Computed values

1. BaSrMgTeO₆ in No. 216: r2SCAN conduction band edge slope dE_c/dT at 300 K with fixed lattice parameters -0.40 meV/K, conduction band edge shift due to zero-point motion in a fixed cell -216 meV, fixed-lattice ΔE_CBM(300 K) -282 meV
2. Y₃ScO₆ in No. 148: r2SCAN fixed-lattice dE_VBM/dT at 300 K 0.34 meV/K, VBM ZPR (fixed lattice) 305 meV, valence band edge shift at 300 K (fixed lattice) 357 meV
3. BaSi(PO₄)₂ in No. 12: r2SCAN fixed-lattice dE_VBM/dT at 300 K 0.42 meV/K, VBM ZPR (fixed lattice) 380 meV, valence band edge shift at 300 K (fixed lattice) 453 meV
4. HfZr3O8 in I-42m: r2SCAN fixed-lattice dE_VBM/dT at 300 K 0.52 meV/K, VBM ZPR (fixed lattice) 346 meV, valence band edge shift at 300 K (fixed lattice) 437 meV
5. rhombohedral B4C in R-3m: r2SCAN fixed-lattice dE_VBM/dT at 300 K 0.10 meV/K, VBM ZPR (fixed lattice) 162 meV, valence band edge shift at 300 K (fixed lattice) 173 meV
6. MgCdSe2 in P-4m2: r2SCAN fixed-lattice dE_VBM/dT at 300 K 0.33 meV/K, VBM ZPR (fixed lattice) 56 meV, valence band edge shift at 300 K (fixed lattice) 127 meV
7. PtGeSe in No. 29: r2SCAN conduction band edge slope dE_c/dT at 300 K with fixed lattice parameters -0.09 meV/K, conduction band edge shift due to zero-point motion in a fixed cell -13 meV, fixed-lattice ΔE_CBM(300 K) -33 meV
8. orthorhombic perovskite yttrium scandate: r2SCAN fixed-lattice dE_VBM/dT at 300 K 0.26 meV/K, VBM ZPR (fixed lattice) 240 meV, valence band edge shift at 300 K (fixed lattice) 279 meV